Simulation summary

Crystal & System & Theory & Remark & Result \\
\hline
breaking of the silicon-hydrogen bond in SiH$_{2}$(GeH$_{3}$)-H (a molecular model of SiGe) by the F⁻ ion in water & 3 additional explicit water molecules, 1 M etchant, associative mechanism & DLPNO-CCSD(T)/CBS//B3LYP-D4 plus ωB97M-V/SMD solvation & this method missed its lab check & G$_{rel}$ of the reactant complex (RC) at 25 °C, with the infinitely separated reactants set to zero 36.3 kJ mol⁻¹; free energy of the Si–F bond-forming transition state TS1 relative to the isolated reactants at 25 °C 59.0 kJ mol⁻¹; free energy of the adduct intermediate relative to the isolated reactants at 25 °C 47.5 kJ mol⁻¹; G(TS2) − G(separated reactants) for the Si–H bond-breaking and H-transfer step at 25 °C 124.5 kJ mol⁻¹; Gibbs free energy of the product complex relative to the separated reactants at 25 °C -23.1 kJ mol⁻¹ \\
the aqueous cleavage of the Si-Si bond of SiH(SiH3)2-SiH3 (a cluster model of silicon) by OH⁻ & 3 further explicit waters, etchant at 1 mol/L, associative path & PBE0-D3(BJ)/SMD//B3LYP-D4 & this method missed its lab check & G$_{rel}$ of the reactant complex (RC) at 25 °C, with the infinitely separated reactants set to zero 34.2 kJ mol⁻¹; free energy of the Si–O bond-forming transition state TS1 relative to the isolated reactants at 25 °C 57.3 kJ mol⁻¹; ΔG(INT1, adduct) at 25 °C relative to separated reactants 40.3 kJ mol⁻¹; ΔG(separated reactants → TS2) for Si–Si bond cleavage at 25 °C 69.3 kJ mol⁻¹; ΔG of the second intermediate vs. separated reactants (bond broken, new group bound to the center, 25 °C) 53.9 kJ mol⁻¹; Gibbs free energy of TS3 (H transfer) relative to the separated reactants at 25 °C 52.6 kJ mol⁻¹ \\
the aqueous cleavage of the Si-O bond of Si(C3H7)(OH)2-OSiH3 (a cluster model of a low-k film or a silane's monolayer) by water & 3 further explicit waters, in pure water, associative path & PBE0-D3(BJ)/SMD//B3LYP-D4 & this method missed its lab check & G$_{rel}$ of the reactant complex (RC) at 25 °C, with the infinitely separated reactants set to zero 9.5 kJ mol⁻¹; free energy of the adduct intermediate relative to the isolated reactants at 25 °C 104.2 kJ mol⁻¹; ΔG(TS2, Si–O cleavage + 2 H transfers) vs. separated reactants at 25 °C 109.9 kJ mol⁻¹; Gibbs free energy of the product complex relative to the separated reactants at 25 °C 19.7 kJ mol⁻¹ \\
aqueous cleavage of the Si-O bond of Si(CH=CH2)(OH)2-OSiH3 (a cluster model of a low-k film or a silane's monolayer) by OH⁻ & 3 additional explicit water molecules, 1 M etchant, associative mechanism & LC-ωPBE-D3(BJ)/SMD//B3LYP-D4 & this method missed its lab check & G$_{rel}$ of the reactant complex (RC) at 25 °C, with the infinitely separated reactants set to zero -4.6 kJ mol⁻¹; free energy of the Si–O bond-forming transition state TS1 relative to the isolated reactants at 25 °C 52.0 kJ mol⁻¹; free energy of the adduct intermediate relative to the isolated reactants at 25 °C 27.4 kJ mol⁻¹; ΔG‡(TS2) with respect to the separated reactants for Si–O bond scission at 25 °C 40.5 kJ mol⁻¹; Gibbs free energy of the product complex relative to the separated reactants at 25 °C -2.2 kJ mol⁻¹ \\
aqueous cleavage of the Si-C bond of Si(OH)3-C≡CH (a cluster model of a low-k film, as made or after a plasma) by F⁻ & 3 additional explicit water molecules, 1 M etchant, associative mechanism & DLPNO-CCSD(T)/CBS//B3LYP-D4 plus ωB97M-V/SMD solvation & this method missed its lab check & G$_{rel}$ of the reactant complex (RC) at 25 °C, with the infinitely separated reactants set to zero 12.3 kJ mol⁻¹; free energy of the Si–F bond-forming transition state TS1 relative to the isolated reactants at 25 °C 33.5 kJ mol⁻¹; ΔG(INT1, adduct) at 25 °C relative to separated reactants 13.4 kJ mol⁻¹; Gibbs energy of the second transition state relative to the separated reactants (Si-C breaks, 25 °C) 53.5 kJ/mol; ΔG of the second intermediate vs. separated reactants (bond broken, new group bound to the center, 25 °C) 26.2 kJ mol⁻¹; G$_{rel}$ of the 3rd TS (2 H transfers, T = 25 °C, separated reactants as reference) 40.1 kJ mol⁻¹ \\
aqueous cleavage of the Si-O bond of Si(CH3)2-O in the ring Si(CH3)2O(SiH2O)2 (a cluster model of a low-k organosilicate) by F⁻ & 3 additional explicit water molecules, 1 M etchant, associative mechanism & ωB97M-V/C-PCM//B3LYP-D4 & this method missed its lab check & G$_{rel}$ of the reactant complex (RC) at 25 °C, with the infinitely separated reactants set to zero 43.2 kJ mol⁻¹; free energy of the Si–F bond-forming transition state TS1 relative to the isolated reactants at 25 °C 61.7 kJ mol⁻¹; free energy of the adduct intermediate relative to the isolated reactants at 25 °C 55.1 kJ mol⁻¹; ΔG‡(TS2) with respect to the separated reactants for Si–O bond scission at 25 °C 62.4 kJ mol⁻¹; Gibbs free energy of the product complex relative to the separated reactants at 25 °C 37.9 kJ mol⁻¹ \\
aqueous oxidation of the Si-Si bond of SiH(SiH3)2-SiH3 (a cluster model of silicon) by H2O2 with H3O⁺ & one-step oxidation mechanism, with 3 additional explicit waters, etchant as a preformed complex at 1 M & LC-ωPBE-D3(BJ)/SMD//B3LYP-D4 & this method missed its lab check & G$_{rel}$ of the reactant complex (RC) at 25 °C, with the infinitely separated reactants set to zero 18.1 kJ mol⁻¹; Gibbs energy of the transition state relative to the separated reactants (2 Si-O bonds form, Si-Si breaks, O-O breaks and 2 H transfers, 25 °C) 165.1 kJ/mol; Gibbs free energy of the product complex relative to the separated reactants at 25 °C -460.9 kJ mol⁻¹ \\
the aqueous cleavage of the Si-O bond of Si(OH)3-OC2H5 (a cluster model of deposited SiO2) by acid hydrolysis with H3O⁺ & 3 further explicit waters, etchant at 1 mol/L, associative path & PBE0-D3(BJ)/SMD//B3LYP-D4 & this method missed its lab check; probably too high, as the hydronium must stay beside the bond & G$_{rel}$ of the reactant complex (RC) at 25 °C, with the infinitely separated reactants set to zero 22.9 kJ mol⁻¹; relative Gibbs energy of TS1 (Si-O bond forming and H transfer, 25 °C, separated reactants taken as zero) 69.2 kJ mol⁻¹; free energy of the adduct intermediate relative to the isolated reactants at 25 °C 61.9 kJ mol⁻¹; G$_{rel}$ of transition state 2 (H transfer and Si–O bond rupture, 25 °C, zero at the isolated reactants) 66.9 kJ mol⁻¹; Gibbs free energy of the product complex relative to the separated reactants at 25 °C 19.6 kJ mol⁻¹ \\
the aqueous cleavage of the Si-C bond of SiF3-CH3 (a cluster model of a low-k organosilicate) by HF2⁻ & 3 further explicit waters, etchant at 1 mol/L, associative path & ωB97M-V/SMD//B3LYP-D4 & this method missed its lab check & G$_{rel}$ of the reactant complex (RC) at 25 °C, with the infinitely separated reactants set to zero 27.1 kJ mol⁻¹; free energy of the Si–F bond-forming transition state TS1 relative to the isolated reactants at 25 °C 29.3 kJ mol⁻¹; ΔG(INT1, adduct) at 25 °C relative to separated reactants 7.7 kJ mol⁻¹; ΔG(TS2, Si–F formation + H transfer) vs. separated reactants at 25 °C 31.2 kJ mol⁻¹; relative Gibbs energy of the adduct INT2 (25 °C, separated reactants as zero) 29.8 kJ mol⁻¹; Gibbs energy of the third transition state relative to the separated reactants (Si-C breaks and 2 H transfers, 25 °C) 107.1 kJ/mol \\
the aqueous cleavage of the Zn-O bond of Zn(OH)(H2O)2-OZn(OH)(H2O)2 (a cluster model of an oxide of In, Ga, Zn or Sn, such as IGZO or ITO) by oxalic acid & 3 further explicit waters, etchant at 1 mol/L, a path on which the metal first binds the new group & LC-ωPBE-D3(BJ)/SMD//B3LYP-D4 & this method missed its lab check; includes the metal's uptake of water; the metal may hold too few waters; forms with a further bridge, which can be much lower, were left out & G$_{rel}$ of the reactant complex (RC) at 25 °C, with the infinitely separated reactants set to zero -76.0 kJ mol⁻¹; free energy of the Zn–O bond-forming transition state TS1 relative to the isolated reactants at 25 °C -59.7 kJ mol⁻¹; G(first intermediate) − G(separated reactants) at 25 °C (intermediate with the bond intact and a new non-water group on the metal) -77.8 kJ mol⁻¹; G$_{rel}$(TS2) at 25 °C (Zn–O bond making, isolated reactants = 0) -71.1 kJ mol⁻¹; relative free energy of the bond-intact second intermediate bearing a new non-aqua ligand on the metal (25 °C, sum of isolated reactants set to zero) -93.7 kJ mol⁻¹; free energy of the third transition state (Zn-O bond breaking) with respect to the isolated reactants at 25 °C -71.5 kJ mol⁻¹ \\
the aqueous cleavage of the Si-O bond of Si(CH2NH2)(OH)2-OSiH3 (a cluster model of a low-k film or a silane's monolayer) by HF2⁻ & 3 further explicit waters, etchant at 1 mol/L, associative path & LC-ωPBE-D3(BJ)/SMD//B3LYP-D4 & this method missed its lab check & G$_{rel}$ of the reactant complex (RC) at 25 °C, with the infinitely separated reactants set to zero -33.8 kJ mol⁻¹; free energy of the Si–F bond-forming transition state TS1 relative to the isolated reactants at 25 °C -15.6 kJ mol⁻¹; free energy of the adduct intermediate relative to the isolated reactants at 25 °C -37.8 kJ mol⁻¹; ΔG‡(TS2) with respect to the separated reactants for Si–O bond scission at 25 °C 12.2 kJ mol⁻¹; Gibbs free energy of the product complex relative to the separated reactants at 25 °C -14.1 kJ mol⁻¹ \\
aqueous-phase scission of the silicon–germanium bond in SiH(GeH$_{3}$)(OH)-GeH$_{3}$ (a molecular model for SiGe) by the OH⁻ ion & 3 additional explicit water molecules, 1 M etchant, associative mechanism & DLPNO-CCSD(T)/CBS//B3LYP-D4 plus ωB97M-V/SMD solvation & this method missed its lab check & G$_{rel}$ of the reactant complex (RC) at 25 °C, with the infinitely separated reactants set to zero -19.2 kJ mol⁻¹; relative Gibbs energy of TS1 (Si-O bond forming and H transfer, 25 °C, separated reactants taken as zero) 43.4 kJ mol⁻¹; ΔG(INT1, adduct) at 25 °C relative to separated reactants 2.1 kJ mol⁻¹; ΔG‡(TS2) with respect to the separated reactants for Si–Ge bond scission at 25 °C 12.2 kJ mol⁻¹; ΔG of the second intermediate vs. separated reactants (bond broken, new group bound to the center, 25 °C) -26.6 kJ mol⁻¹; Gibbs free energy of TS3 (H transfer) relative to the separated reactants at 25 °C -9.6 kJ mol⁻¹ \\
aqueous Si-C bond breaking with water as the reactant (Si(OH)$_{3}$-CH$_{2}$SiH$_{3}$ cluster for SiC or SiCO) & 1 further explicit water, in pure water, direct path with no adduct & PBE0-D3(BJ)/SMD//B3LYP-D4 & this method missed its lab check & G$_{rel}$ of the reactant complex (RC) at 25 °C, with the infinitely separated reactants set to zero 9.0 kJ mol⁻¹; Gibbs energy of the transition state relative to the separated reactants (Si-O forms, Si-C breaks and H transfer, 25 °C) 187.8 kJ/mol; Gibbs free energy of the product complex relative to the separated reactants at 25 °C -57.5 kJ mol⁻¹ \\
Ge–H bond-breaking reaction of GeH(SiH$_{3}$)F–H, a cluster model for SiGe, with HF$_{2}$⁻(aq) & 3 additional explicit water molecules, 1 M etchant, associative mechanism & DLPNO-CCSD(T)/CBS//B3LYP-D4 plus ωB97M-V/SMD solvation & this method missed its lab check & G$_{rel}$ of the reactant complex (RC) at 25 °C, with the infinitely separated reactants set to zero 20.6 kJ mol⁻¹; free energy of the adduct intermediate relative to the isolated reactants at 25 °C 22.3 kJ mol⁻¹; G(TS2) − G(separated reactants) for the Ge–H bond-breaking and H-transfer step at 25 °C 134.3 kJ mol⁻¹; Gibbs free energy of the product complex relative to the separated reactants at 25 °C 0.4 kJ mol⁻¹ \\
reaction of aqueous HF with Ga(OH)$_{2}$(H$_{2}$O)-OIn(OH)$_{2}$(H$_{2}$O) (a model cluster for oxides of In, Ga, Zn or Sn, including IGZO and ITO) that breaks the Ga-O bond & extra explicit waters: 3, etchant: 1 M, path: new group binds to the metal first & PBE0-D3(BJ)/SMD//B3LYP-D4 & this method missed its lab check; includes the metal's uptake of water; the metal may hold too few waters; forms with a further bridge, which can be much lower, were left out & G$_{rel}$ of the reactant complex (RC) at 25 °C, with the infinitely separated reactants set to zero -60.9 kJ mol⁻¹; free energy of the Ga–F bond-forming transition state TS1 relative to the isolated reactants at 25 °C -27.8 kJ mol⁻¹; free energy at 25 °C of the intermediate with the bond unbroken and a new non-aqua ligand on the metal centre, relative to the isolated reactants -51.0 kJ mol⁻¹; ΔG‡(TS2) with respect to the separated reactants for Ga–O bond scission at 25 °C -27.9 kJ mol⁻¹; Gibbs free energy of the product complex relative to the separated reactants at 25 °C -42.1 kJ mol⁻¹ \\
aqueous cleavage of the Si-Si bond of SiH3-SiH3 (a cluster model of silicon) by F⁻ & 3 additional explicit water molecules, 1 M etchant, associative mechanism & ωB97M-V/SMD//B3LYP-D4 & this method missed its lab check & G$_{rel}$ of the reactant complex (RC) at 25 °C, with the infinitely separated reactants set to zero 29.7 kJ mol⁻¹; free energy of the Si–F bond-forming transition state TS1 relative to the isolated reactants at 25 °C 57.4 kJ mol⁻¹; ΔG(INT1, adduct) at 25 °C relative to separated reactants 56.5 kJ mol⁻¹; ΔG of the second intermediate vs. separated reactants (bond broken, new group bound to the center, 25 °C) 83.8 kJ mol⁻¹; G(Int3) − G(separated reactants) at 25 °C (Int3: bond cleaved, new group on the centre) 76.8 kJ mol⁻¹; ΔG‡ of TS4 (H transfer) measured from the separated reactants at 25 °C 86.0 kJ mol⁻¹ \\
aqueous-phase scission of the indium–nitrogen bond in In(OH)F(H$_{2}$O)-NHIn(OH)$_{2}$(H$_{2}$O) (a molecular model for InN) by the HF$_{2}$⁻ ion & extra explicit waters: 3, etchant: 1 M, path: new group binds to the metal first & LC-ωPBE-D3(BJ)/SMD//B3LYP-D4 & this method missed its lab check; includes the metal's uptake of water; the metal may hold too few waters; forms with a further bridge, which can be much lower, were left out & G$_{rel}$ of the reactant complex (RC) at 25 °C, with the infinitely separated reactants set to zero -33.8 kJ mol⁻¹; free energy of the In–F bond-forming transition state TS1 relative to the isolated reactants at 25 °C -9.9 kJ mol⁻¹; G(first intermediate) − G(separated reactants) at 25 °C (intermediate with the bond intact and a new non-water group on the metal) -53.6 kJ mol⁻¹; G$_{rel}$(TS2) at 25 °C (In–F bond making, isolated reactants = 0) -24.8 kJ mol⁻¹; relative free energy of the bond-intact second intermediate bearing a new non-aqua ligand on the metal (25 °C, sum of isolated reactants set to zero) -60.7 kJ mol⁻¹; free energy of the third transition state (In-N bond breaking) with respect to the isolated reactants at 25 °C 12.9 kJ mol⁻¹ \\
the aqueous cleavage of the B-O bond of B(OH)2-OPO(OH)2 (a cluster model of borophosphosilicate glass) by HF with H3O⁺ & 3 further explicit waters, etchant at 1 mol/L, its parts already together, associative path & ωB97M-V/C-PCM//B3LYP-D4 & this method missed its lab check & G$_{rel}$ of the reactant complex (RC) at 25 °C, with the infinitely separated reactants set to zero 2.3 kJ mol⁻¹; free energy of the B–F bond-forming transition state TS1 relative to the isolated reactants at 25 °C 42.7 kJ mol⁻¹; free energy of the adduct intermediate relative to the isolated reactants at 25 °C 1.2 kJ mol⁻¹; ΔG‡(TS2) with respect to the separated reactants for B–O bond scission at 25 °C 7.9 kJ mol⁻¹; Gibbs free energy of the product complex relative to the separated reactants at 25 °C -13.4 kJ mol⁻¹ \\
aqueous oxidation of the Si-Si bond of SiF-Si at a corner of a ten-atom cage cut from silicon and capped with H, as on a (111) face (a cluster model of silicon) by HO2⁻ & explicit solvation by 3 extra waters, 1 molar etchant, oxidation in more than one elementary step & r2SCAN-D4/SMD//B3LYP-D4 & this method missed its lab check & G$_{rel}$ of the reactant complex (RC) at 25 °C, with the infinitely separated reactants set to zero 16.4 kJ mol⁻¹; relative Gibbs energy of TS1 (Si-O bond forming and H transfer, 25 °C, separated reactants taken as zero) 39.7 kJ mol⁻¹; ΔG(INT1, adduct) at 25 °C relative to separated reactants -6.7 kJ mol⁻¹; ΔG of the second intermediate vs. separated reactants (bond broken, new group bound to the center, 25 °C) 11.1 kJ mol⁻¹; Gibbs energy of the third transition state relative to the separated reactants (Si-O forms, O-O breaks and H transfer, 25 °C) 28.5 kJ/mol; Gibbs free energy of the product complex relative to the separated reactants at 25 °C -501.7 kJ mol⁻¹ \\
the aqueous cleavage of the Si-Ge bond of SiH2(GeH3)-GeH3 (a cluster model of SiGe) by HF with HCl & 3 further explicit waters, etchant at 1 mol/L, its parts already together, direct path with no adduct & ωB97M-V/C-PCM//B3LYP-D4 & this method missed its lab check & G$_{rel}$ of the reactant complex (RC) at 25 °C, with the infinitely separated reactants set to zero 56.7 kJ mol⁻¹; Gibbs energy of activation Δ‡G with respect to the separate reactants (Si-F forms as Si-Ge breaks, transfer of 3 H, T = 25 °C) 137.7 kJ mol⁻¹; Gibbs free energy of the product complex relative to the separated reactants at 25 °C -37.6 kJ mol⁻¹ \\
Si-Si bond-breaking attack of NH$_{2}$O⁻(aq) on the Si(SiH$_{3}$)$_{2}$(OH)-SiH$_{3}$ cluster model of silicon & 3 additional explicit water molecules, 1 M etchant, associative mechanism & LC-ωPBE-D3(BJ)/SMD//B3LYP-D4 & this method missed its lab check & G$_{rel}$ of the reactant complex (RC) at 25 °C, with the infinitely separated reactants set to zero -21.3 kJ mol⁻¹; relative Gibbs energy of TS1 (Si-O bond forming and H transfer, 25 °C, separated reactants taken as zero) 17.7 kJ mol⁻¹; ΔG(INT1, adduct) at 25 °C relative to separated reactants 2.3 kJ mol⁻¹; ΔG(separated reactants → TS2) for Si–Si bond cleavage at 25 °C 35.0 kJ mol⁻¹; ΔG of the second intermediate vs. separated reactants (bond broken, new group bound to the center, 25 °C) 24.7 kJ mol⁻¹; Gibbs free energy of TS3 (H transfer) relative to the separated reactants at 25 °C 23.6 kJ mol⁻¹ \\
the aqueous cleavage of the Si-H bond of Si(GeH3)(SiH3)(OH)-H (a cluster model of SiGe) by HF & 3 further explicit waters, etchant at 1 mol/L, associative path & LC-ωPBE-D3(BJ)/SMD//B3LYP-D4 & this method missed its lab check & G$_{rel}$ of the reactant complex (RC) at 25 °C, with the infinitely separated reactants set to zero 20.9 kJ mol⁻¹; G(TS1) − ΣG(isolated reactants) at 25 °C (Si–F bond formation and 2 H transfers) 58.3 kJ mol⁻¹; free energy of the adduct intermediate relative to the isolated reactants at 25 °C 57.2 kJ mol⁻¹; G(TS2) − G(separated reactants) for the Si–H bond-breaking and H-transfer step at 25 °C 70.5 kJ mol⁻¹; Gibbs free energy of the product complex relative to the separated reactants at 25 °C -65.2 kJ mol⁻¹ \\
Si–O scission (cluster: Si(CH$_{3}$)$_{3}$-OSiH$_{3}$, model for: low-k SiCOH, etchant: aq. F⁻) & 3 additional explicit water molecules, 1 M etchant, associative mechanism & DLPNO-CCSD(T)/CBS//B3LYP-D4 plus ωB97M-V/SMD solvation & this method missed its lab check & G$_{rel}$ of the reactant complex (RC) at 25 °C, with the infinitely separated reactants set to zero 38.4 kJ mol⁻¹; free energy of the Si–F bond-forming transition state TS1 relative to the isolated reactants at 25 °C 93.5 kJ mol⁻¹; free energy of the adduct intermediate relative to the isolated reactants at 25 °C 80.4 kJ mol⁻¹; ΔG‡(TS2) with respect to the separated reactants for Si–O bond scission at 25 °C 87.9 kJ mol⁻¹; Gibbs free energy of the product complex relative to the separated reactants at 25 °C 55.2 kJ mol⁻¹ \\
Si-N bond breaking in silicon nitride (modeled by the cluster SiF$_{3}$-N(SiH$_{3}$)$_{2}$) by an aqueous F⁻/NH$_{4}$⁺ etchant & with 3 extra water molecules treated explicitly, 1 mol L⁻¹ preassembled etchant, via an associative pathway & PBE0-D3(BJ)/SMD//B3LYP-D4 & this method missed its lab check & G$_{rel}$ of the reactant complex (RC) at 25 °C, with the infinitely separated reactants set to zero 36.0 kJ mol⁻¹; ΔG(INT1, adduct) at 25 °C relative to separated reactants -26.7 kJ mol⁻¹; G$_{rel}$(TS2) at 25 °C (Si–O bond making, isolated reactants = 0) 5.2 kJ mol⁻¹; relative Gibbs energy of the adduct INT2 (25 °C, separated reactants as zero) 0.5 kJ mol⁻¹; Gibbs free energy of TS3 (H transfer) relative to the separated reactants at 25 °C 11.8 kJ mol⁻¹; G(INT3, adduct) − G(separated reactants) at 25 °C 3.8 kJ mol⁻¹ \\
aqueous cleavage of the B-O bond of B(OH)2-OPO(OH)2 (a cluster model of borophosphosilicate glass) by HF2⁻ & 3 additional explicit water molecules, 1 M etchant, associative mechanism & ωB97M-V/SMD//B3LYP-D4 & this method missed its lab check & G$_{rel}$ of the reactant complex (RC) at 25 °C, with the infinitely separated reactants set to zero -28.6 kJ mol⁻¹; relative Gibbs energy of TS1 (B-F bond forming and H transfer, 25 °C, separated reactants taken as zero) 4.5 kJ mol⁻¹; free energy of the adduct intermediate relative to the isolated reactants at 25 °C -28.8 kJ mol⁻¹; ΔG‡(TS2) with respect to the separated reactants for B–O bond scission at 25 °C -14.0 kJ mol⁻¹; Gibbs free energy of the product complex relative to the separated reactants at 25 °C -37.1 kJ mol⁻¹ \\
reaction in water of the OH⁻ anion with the silicon nitride model compound Si(OH)$_{3}$-NH$_{2}$ to break the Si–N bond & 3 additional explicit water molecules, 1 M etchant, associative mechanism & LC-ωPBE-D3(BJ)/SMD//B3LYP-D4 & this method missed its lab check & G$_{rel}$ of the reactant complex (RC) at 25 °C, with the infinitely separated reactants set to zero 1.5 kJ mol⁻¹; free energy of the Si–O bond-forming transition state TS1 relative to the isolated reactants at 25 °C 48.3 kJ mol⁻¹; ΔG(INT1, adduct) at 25 °C relative to separated reactants 23.3 kJ mol⁻¹; Gibbs free energy of the second transition state (H transfer) relative to the separated reactants at 25 °C 35.7 kJ mol⁻¹; relative Gibbs energy of the adduct INT2 (25 °C, separated reactants as zero) 8.9 kJ mol⁻¹; Gibbs free energy of TS3 (H transfer) relative to the separated reactants at 25 °C 11.7 kJ mol⁻¹ \\
the aqueous cleavage of the Si-N bond of Si(NH2)3-NHBH2 (a cluster model of SiBN) by F⁻ & 3 further explicit waters, etchant at 1 mol/L, associative path & LC-ωPBE-D3(BJ)/SMD//B3LYP-D4 & this method missed its lab check & G$_{rel}$ of the reactant complex (RC) at 25 °C, with the infinitely separated reactants set to zero 28.8 kJ mol⁻¹; free energy of the Si–F bond-forming transition state TS1 relative to the isolated reactants at 25 °C 75.0 kJ mol⁻¹; free energy of the adduct intermediate relative to the isolated reactants at 25 °C 48.9 kJ mol⁻¹; G$_{rel}$ of transition state 2 (H transfer and Si–N bond rupture, 25 °C, zero at the isolated reactants) 119.1 kJ mol⁻¹; Gibbs free energy of the product complex relative to the separated reactants at 25 °C -5.7 kJ mol⁻¹ \\
Si–C scission (cluster: Si(OSiH$_{3}$)(OH)$_{2}$-CH$_{3}$, model for: low-k SiCOH, etchant: aq. F⁻) & 3 additional explicit water molecules, 1 M etchant, associative mechanism & r2SCAN-D4/SMD//B3LYP-D4 & this method missed its lab check & G$_{rel}$ of the reactant complex (RC) at 25 °C, with the infinitely separated reactants set to zero 10.0 kJ mol⁻¹; free energy of the Si–F bond-forming transition state TS1 relative to the isolated reactants at 25 °C 54.1 kJ mol⁻¹; free energy of the adduct intermediate relative to the isolated reactants at 25 °C 39.0 kJ mol⁻¹; ΔG of TS2 vs. separated reactants (Si–C cleavage + H transfer, 25 °C) 151.3 kJ mol⁻¹; Gibbs free energy of the product complex relative to the separated reactants at 25 °C -73.8 kJ mol⁻¹ \\
the aqueous cleavage of the Ga-P bond of Ga(OH)2(H2O)-PH2 (a cluster model of GaP) by water & 1 further explicit water, in pure water, hydrolysis & ωB97M-V/C-PCM//B3LYP-D4 & this method missed its lab check; includes the metal's uptake of water; the metal may hold too few waters & G$_{rel}$ of the reactant complex (RC) at 25 °C, with the infinitely separated reactants set to zero -7.1 kJ mol⁻¹; Gibbs energy of the first transition state relative to the separated reactants (3 H transfers, 25 °C) 70.3 kJ/mol; G$_{INT}$ − ΣG(isolated reactants) at 25 °C for the intact-bond intermediate with nothing new on the metal apart from water 17.8 kJ mol⁻¹; Gibbs energy of the second transition state relative to the separated reactants (Ga-O forms and Ga-P breaks, 25 °C) 49.5 kJ/mol; Gibbs free energy of the product complex relative to the separated reactants at 25 °C -3.5 kJ mol⁻¹ \\
the aqueous cleavage of the Al-N bond of Al(OH)2(H2O)-NHAl(OH)2(H2O) (a cluster model of AlN) by acetic acid & 3 further explicit waters, etchant at 1 mol/L, a path on which the metal first binds the new group & ωB97M-V/SMD//B3LYP-D4 & this method missed its lab check; includes the metal's uptake of water; the metal may hold too few waters; forms with a further bridge, which can be much lower, were left out & G$_{rel}$ of the reactant complex (RC) at 25 °C, with the infinitely separated reactants set to zero -5.3 kJ mol⁻¹; free energy of the Al–O bond-forming transition state TS1 relative to the isolated reactants at 25 °C 13.2 kJ mol⁻¹; free energy at 25 °C of the intermediate with the bond unbroken and a new non-aqua ligand on the metal centre, relative to the isolated reactants -20.3 kJ mol⁻¹; G$_{rel}$ of transition state 2 (H transfer and Al–N bond rupture, 25 °C, zero at the isolated reactants) 30.9 kJ mol⁻¹; Gibbs free energy of the product complex relative to the separated reactants at 25 °C -45.1 kJ mol⁻¹ \\
the aqueous cleavage of the Si-Ge bond of SiH(GeH3)F-GeH3 (a cluster model of SiGe) by water & 3 further explicit waters, in pure water, associative path & ωB97M-V/C-PCM//B3LYP-D4 & this method missed its lab check & G$_{rel}$ of the reactant complex (RC) at 25 °C, with the infinitely separated reactants set to zero 24.6 kJ mol⁻¹; ΔG(INT1, adduct) at 25 °C relative to separated reactants 75.5 kJ mol⁻¹; ΔG‡(TS2) with respect to the separated reactants for Si–Ge bond scission at 25 °C 87.0 kJ mol⁻¹; ΔG of the second intermediate vs. separated reactants (bond broken, new group bound to the center, 25 °C) 82.6 kJ mol⁻¹; Gibbs free energy of the product complex relative to the separated reactants at 25 °C -69.1 kJ mol⁻¹ \\
aqueous oxidation of the Si-Si bond of SiH(GeH3)2-SiH3 (a cluster model of SiGe) by HO2⁻ & explicit solvation by 3 extra waters, 1 molar etchant, oxidation in more than one elementary step & r2SCAN-D4/SMD//B3LYP-D4 & this method missed its lab check & G$_{rel}$ of the reactant complex (RC) at 25 °C, with the infinitely separated reactants set to zero 28.0 kJ mol⁻¹; free energy of the Si–O bond-forming transition state TS1 relative to the isolated reactants at 25 °C 37.4 kJ mol⁻¹; Gibbs energy change on forming the intermediate (bond not yet broken) from the isolated reactants at 25 °C 17.4 kJ mol⁻¹; G(TS2) − G(separated reactants) at 25 °C (TS2: Si–O formation, Si–Si and O–O cleavage) 20.5 kJ mol⁻¹; Gibbs free energy of the product complex relative to the separated reactants at 25 °C -475.4 kJ mol⁻¹ \\